Formula & Symmetry & System & Method & Remark & Result \\
\hline
MnFe2Co3 & Cmmm & - & HSE06 hybrid DFT & - & near-Fermi-level density of states (DOS, window half-width ≈ 0.2 eV) 0.326 states/eV per atom; spin polarization near the Fermi level -33.75 %; largest on-site spin moment 3.848 μB \\
Zr3Au3Cu2 & P-62m & - & SOGGA & - & near-Fermi-level density of states (DOS, window half-width ≈ 0.2 eV) 1.016 states/eV per atom \\
Mo1 O4 Zr1(100) surface & Cmmm & 6.7 Å thick film & DFT (PBEsol) & - & near-Fermi-level density of states (DOS, window half-width ≈ 0.2 eV) 0.363 states/eV per atom; spin polarization near the Fermi level 77.66 %; largest on-site spin moment 1.076 μB \\
Al4 Co1 Ru3(100) surface & I4/mmm & 10.4 Å thick film & DFT-LDA & - & near-Fermi-level density of states (DOS, window half-width ≈ 0.2 eV) 0.916 states/eV per atom \\
InSn & Pmmn & (001) surface, 20.1 Å film & DFT (PBEsol) & - & near-Fermi-level density of states (DOS, window half-width ≈ 0.2 eV) 0.424 states/eV per atom \\
Nb1 Rh2 Zn1(100) surface & I4/mmm & 6.1 Å thick film & MVS & - & near-Fermi-level density of states (DOS, window half-width ≈ 0.2 eV) 0.993 states/eV per atom \\
Hf1 N1 Sc1(11$\bar{2}$0) surface & P3m1 & 6.4 Å thick film & HSE06 hybrid DFT & - & near-Fermi-level density of states (DOS, window half-width ≈ 0.2 eV) 0.510 states/eV per atom \\
Ag2 Pd1 Y3 & P4/mmm & - & r2SCAN meta-GGA & - & near-Fermi-level density of states (DOS, window half-width ≈ 0.2 eV) 0.673 states/eV per atom \\
Hf1 Ni2 Si2(100) surface & I4/mmm & 3.7 Å thick film & r2SCAN meta-GGA & - & near-Fermi-level density of states (DOS, window half-width ≈ 0.2 eV) 0.507 states/eV per atom \\
Hf1 Se3 Te1 Ti1 & Pm & - & r²SCAN+D3(BJ) & - & near-Fermi-level density of states (DOS, window half-width ≈ 0.2 eV) 0.200 states/eV per atom \\
Y2SnC & R-3m & (11-20) surface, 7.2 Å film & r2SCAN meta-GGA & doubtful & near-Fermi-level density of states (DOS, window half-width ≈ 0.2 eV) 0.312 states/eV per atom \\
rock-salt cerium monoxide(001) surface & - & 7.4 Å thick film & DFT-LDA & - & near-Fermi-level density of states (DOS, window half-width ≈ 0.2 eV) 3.199 states/eV per atom \\